Simulation summary

tetragonal Sr2La4Sn3O2 (I4/mmm), neutral antisite Sr on the La sublattice (SrLa), 33-atom cell | r2SCAN meta-GGA | mean outward NN displacement Δr around the defect: 0.095 Å | maximum displacement of a host atom from its unrelaxed position: 0.096 Å
Au2CuZn4 (R-3m), neutral Cu-on-Zn antisite (13-fold site), 28-atom cell | r2SCAN meta-GGA | mean outward NN displacement Δr around the defect: -0.017 Å | maximum displacement of a host atom from its unrelaxed position: 0.040 Å
MgRuNiGa (F-43m), neutral Ni-on-Mg antisite, 32-atom cell | r2SCAN meta-GGA | mean outward NN displacement Δr around the defect: -0.085 Å | maximum displacement of a host atom from its unrelaxed position: 0.119 Å
orthorhombic Pt2Cu3Zn3 (Pmmm), neutral antisite Cu on the Pt sublattice (CuPt), 32-atom cell | r2SCAN meta-GGA | mean outward NN displacement Δr around the defect: -0.023 Å | maximum displacement of a host atom from its unrelaxed position: 0.037 Å
Ta2SiGe (Pmm2), neutral Ta-on-Si antisite, 32-atom cell | r2SCAN meta-GGA | mean outward NN displacement Δr around the defect: 0.024 Å | maximum displacement of a host atom from its unrelaxed position: 0.243 Å
CoCrP2 (Pmc21), neutral Co-on-P antisite (next to 2 Co, 4 Cr and 2 P), 32-atom cell | GGA-PBEsol | mean outward NN displacement Δr around the defect: 0.002 Å | maximum displacement of a host atom from its unrelaxed position: 0.086 Å
YPt6Ga (P4/mmm), neutral Pt vacancy (next to 8 Pt and 4 Y), 32-atom cell | r2SCAN meta-GGA | mean outward NN displacement Δr around the defect: -0.026 Å | maximum displacement of a host atom from its unrelaxed position: 0.112 Å
monoclinic TaSi2C3 (Cm), neutral vacancy on the Si sublattice (VSi) (site 4 of 4), 36-atom cell | r2SCAN meta-GGA | mean outward NN displacement Δr around the defect: 0.332 Å | maximum displacement of a host atom from its unrelaxed position: 0.367 Å